DFT results

According to r2SCAN+rVV10, BiIn2SnSe4 (P2/m, no. 10) has a colour parameter L* of 80, a redness (a*) of 0.00, a yellowness (b*) of 0.00 and a chroma C* of 0.00.
At the r2SCAN meta-GGA level, Ti4InGaN2 (P-6m2) shows a colour parameter L* of 79, a redness (a*) of -2, a yellowness (b*) of 4 and a chroma C* of 4.
According to r2SCAN meta-GGA, Rh5CuZn2B2 (P4/mbm, no. 127) has a colour parameter L* of 77, a redness (a*) of 1, a yellowness (b*) of 3 and a chroma C* of 3.
At the r2SCAN meta-GGA level, CuIn4SnS8 (R3m, no. 160) shows a colour parameter L* of 56, a redness (a*) of 0.00, a yellowness (b*) of -5 and a chroma C* of 5.